r2SCAN+rVV10 on rescaled r2SCAN geometries gives H trapped at a vacancy of V in V2N (space group P-31m) (remark: not checked against measurements) a log10 of the vacancies per host atom needed to trap half of the H (100 °C) of -3.5, a log10 of the vacancies per host atom needed to trap half of the H (400 °C) of -2.4 and a log10 of the vacancies per host atom needed to trap half of the H (800 °C) of -1.8.
r2SCAN+rVV10 gives wurtzite AlN with Gd on 16.7% of the cation sites ((0001) film at -2% biaxial strain, one quasi-random Al40Gd8N48 cell, single domain) a clamped-ion piezoelectric constant e33 of -0.64 C/m², an internal-strain part of the piezoelectric constant e33 of 1.83 C/m² and a clamped-ion elastic constant C33 of 439 GPa.